According to r²SCAN on r²SCAN+rVV10 geometries, reacted OH (split into O (on Ta) and H (on Ta)) on bare Ta(110) surface (at a coverage of 0.81/nm²) (remark: other products may be lower) has a work function Φ of the adsorbate/substrate system of 4.77 eV.

At the r²SCAN on r²SCAN+rVV10 geometries level, the adsorbed product of the step BCl3 → BCl2* + Cl* on bare Co(0001) surface (at a coverage of 1.19/nm²) (remark: the product may have lower forms) shows a work function Φ of the adsorbate/substrate system of 4.89 eV.